First-principles data

formula, case, method, length of the new oxygen–hydrogen bond in the reaction product [Å]
(101)-oriented α-cristobalite SiO2 with 4.9 single surface silanol groups per square nanometer, "etch step (*O)SiF(CH3)2 + HCl(g) → *OH + SiClF(CH3)2(g) (HCl breaking the last Si-O back bond), computational cell spanning 1.63 nm² in the surface plane", r2SCAN+rVV10, 0.97